crystal	symmetry	case	theory	onset of strong absorption (10 per μm) [eV]	reflectance at 589 nm [%]	refractive index at 589 nm	extinction coefficient at 589 nm	refractive index at 193 nm	extinction coefficient at 193 nm
AgAlGeS4	#1	-	TASK	3.284	17.21	2.413	0.097	2.434	1.001
AuCl3 (gold(III) chloride)	#14	+1.5% shear strain between [001] and [010]	r²SCAN+D3(BJ)	1.879	28.12	2.852	1.017	1.752	0.487